| Compound | Case | Theory | Remark | Passivation reaction energy referenced to molecular H2 (E_F at Si mid-gap, negative = exothermic) [eV] |
|---|---|---|---|---|
| Si dangling bond (backed by three O) with added H near the interface of nitrided SiO2 on Si(110) | 6.1 Å deep in a-SiO2, measured from interface 1 | HISS | one site in one model; a lower structure may be missing; the same calculation in HSE06 missed its lab check | -2.02 |